Simulation summary

compound  functional  remark  energy barrier for S interstitial or interstitialcy migration along [13̄0] [eV]
S grain-boundary diffusion in fcc Ag along the Σ5 (310)[001] symmetric tilt boundary  r2SCAN  this method missed its lab check; may depend on the cell's width  0.69